Computed values

[GW (G0W0 from PBE)] high cristobalite (silica): calculated energy band gap = 8.48 eV [lab value: SiO2 (amorphous): band gap 8.9 eV (approximate)]
[GGA-PBEsol] Ag3Zn in Pm-3m, keeping the Pt3Zn lattice: calculated energy band gap = 0.00 eV
[PBE+D3(BJ)] ordered ZnTe0.75S0.25 in P1: calculated energy band gap = 0.74 eV
[HSE] ordered Sn0.5Ge0.25Si0.25O2 in Cmm2, -4.5% axial strain in the [001] direction: calculated energy band gap = 3.73 eV
[GGA-PBEsol] Ga2AlAs3 in Imm2, -0.8% uniaxial strain along [010]: calculated energy band gap = 0.58 eV
[r²SCAN] AsTe in Fm-3m, biaxially strained by -1% in the (111) plane: calculated energy band gap = 0.00 eV
[GGA-PBEsol] W2TeO9 in Cmmm, -3.6% [001] uniaxial strain, lateral dimensions fixed: calculated energy band gap = 0.69 eV
[PBE+D3(BJ)] 2H-WSe2 in P63/mmc, -0.8% uniaxial strain along [1-100]: calculated energy band gap = 0.86 eV [lab value: unstrained WSe2 (P63/mmc): band gap 1.16 eV (single crystal, indirect, photocurrent spectroscopy)]
[GGA-PBEsol] Ti6VC2N5 in R3m, +1.5% (0001) biaxial strain, out-of-plane dimension fixed: calculated energy band gap = 0.00 eV
[SCAN] LuTaO4 in P-4m2, at 5 GPa: calculated energy band gap = 2.46 eV
[vdW-DF-cx] Hg4BeTe5 in Imm2: calculated energy band gap = 0.19 eV
[HSE] ordered Hf0.5Zr0.5SSe in Cm, +2.25% [001] uniaxial strain, lateral dimensions fixed: calculated energy band gap = 1.23 eV
[GGA-PBEsol] CuAl2 in Fm-3m, on the lattice of PtAl2: calculated energy band gap = 0.00 eV [lab value: unstrained CuAl2 (CuAl2 type, I4/mcm): band gap 0 eV (a metal, no gap)]
[TPSS] AlB2-type hafnium diboride in P6/mmm: calculated energy band gap = 0.00 eV [lab value: band gap 0 eV (a metal, no gap)]
[GW (G0W0 from PBE)] ordered GeZr0.5Hf0.5O3 in P4/mmm: calculated energy band gap = 1.71 eV
[HSE] ordered AlSb0.5As0.5 in P3m1: calculated energy band gap = 0.97 eV